Computed values

| Compound | Symmetry | Case | Method | Remark | Result |
|---|---|---|---|---|---|
| CoGe2Th(105) surface | #71 | - | r2SCAN | on (105), nearest to Co | DFT-r2SCAN reaction barrier for H2 dissociation starting from the free molecule and clean surface 0.08 eV |
| C3Ti2W | #164 | - | r2SCAN | - | G 220 GPa; Young's modulus of elasticity 531 GPa |
| Ca7Cu16CoO32 | P1 | - | r2SCAN+U | - | theoretical density 5.15 g cm⁻³; formation energy ΔEcp relative to the most competing phases 25 meV per atom |
| ZnGa2GeAs4 | I-42m | - | r2SCAN+rVV10 | - | B0 74 GPa |
| sodium metaaluminate (NaAlO2) | #8 | - | r2SCAN | - | G 46 GPa; Young's modulus of elasticity 118 GPa |
| La6Ce3N10 | C2/m | - | r2SCAN | - | E_form -1.51 eV per atom |
| K3GaCrN4 | Pnna | pair: Cr Ga | a learned potential | - | lowest two-atom swap energy from a machine-learned potential (MLIP-relaxed cells, no DFT relaxation) 0.88 eV; E(lowest other ordering) − E(crystal) from an ML potential (ML-relaxed cells without DFT relaxation, smallest cells only unless clearly negative in another) 5 meV per atom |
| BaPdSi | #198 | face: (1 1 0) | r2SCAN | - | minimum surface energy among terminations of the (110) plane 0.65 J m-2 |
| Hf3NZn3 | #227 | - | r2SCAN | - | G 95 GPa; Young's modulus of elasticity 235 GPa |
| Ca2FeNb3Nd2O14 | #13 | - | r2SCAN+U (on a learned potential's structures, which DFT didn't relax again where its forces were small, with any size correction from that potential's own relaxations) | here with no correction for the supercell's size | migration energy Em for 3D diffusion of H_i 1.1 eV |
| wurtzite aluminum antimonide | - | H at an interstitial site | the study of a defect in HSE06 (with r2SCAN's lattice and size correction) | - | donor level below the CBM (HSE06) 1.01 eV; HSE06 acceptor ionisation energy of the defect, measured from the top of the valence band 0.60 eV; HSE06 depth of the defect's deepest level from the nearer band edge 0.60 eV; formation energy of interstitial H⁺ at the valence band maximum (HSE06, relative to H2 gas) 1.45 eV |
| Ag2Ca5Sn4 | #55 | - | r2SCAN | - | E_form -0.60 eV per atom |
| Ba2H6Rh | #225 | - | r2SCAN | - | E_surf for the lowest-energy termination of the most easily formed face 0.44 J m-2 |
| ThS | Fm-3m | - | r2SCAN+rVV10 | - | net spin moment 0.00 μ_B/atom |
| As2NiRhTb | #129 | - | r2SCAN | - | atomic volume 16.6 A^3/atom |
| Al12Ru4Sc3 | #194 | - | r2SCAN | - | atomic volume 15.9 A^3/atom |
| ordered Mg0.2Hg0.8Se0.1S0.9 | #1 | - | r2SCAN+rVV10 | - | net spin moment 0.00 μ_B/atom |
| La8Ga15AsO36 | Cm | - | HSE06 | - | atomic volume 13.4 A^3/atom |
| KNiH9C2O10(12-1) surface | #2 | - | r2SCAN+U | - | surface energy 0.25 J m-2 |
| LiCaYMg3N4 | Pc | - | r2SCAN | - | G 91 GPa; Young's modulus of elasticity 218 GPa |
| FeSb2Tb6(0001) surface | #189 | - | r2SCAN | - | surface energy 1.15 J m-2 |
| strontium phosphide (Sr3P2) | #12 | - | r2SCAN | - | atomic volume 32.7 A^3/atom |
| ordered Cd0.75Zn0.25Te | #31 | - | r2SCAN+rVV10 | - | calculated energy band gap 1.34 eV |
| BaHgPt8Si8 | #1 | - | r2SCAN | - | E_form -0.73 eV per atom |
| O6SbWY | #13 | - | HSE06 | - | calculated energy band gap 4.07 eV |
| BNa3O4 | #14 | - | r2SCAN | - | stabilisation energy of the self-trapped hole relative to the delocalised hole 1.58 eV; STH level depth 3.26 eV |
| HfTi3N4 | Pm-3m | neutral N vacancy | r2SCAN | - | ΔM_tot per vacancy 0.00 Bohr magnetons |
| Ba5BiI5 | #12 | - | r2SCAN+rVV10 | - | G 10 GPa; Young's modulus of elasticity 27 GPa |
| Bi12Ta3ReO28 | P1 | - | HSE06 | the magnetic order is undecided | net spin moment 0.05 μ_B/atom |
| CuLaO2(10-1) surface | #11 | - | r2SCAN+U+rVV10 | - | surface energy 0.36 J m-2 |
| AlCHfV | #186 | - | PBEsol | - | atomic volume 13.9 A^3/atom |
| AsBaLaMgO6 | #131 | - | r2SCAN | - | E_form -2.78 eV per atom |